Calculated properties

Within HSE06, the (110) facet of Fe₂PtPdNi₂ (P4/mmm, tetragonal) (11.1 Å film) (remark: doubtful) is found to have a near-EF spin polarization of -12.04 %.
Within HSE12s, a (112̄0)-oriented film of Fe₆Co (about 10 Å thick ({321} on the underlying cubic axes), with Al for the outermost Fe) is found to have a DOS near EF (about ±0.2 eV) of 0.350 states/eV per atom, a near-EF spin polarization of -35.22 % and a maximum atom-resolved spin moment of 3.242 μB.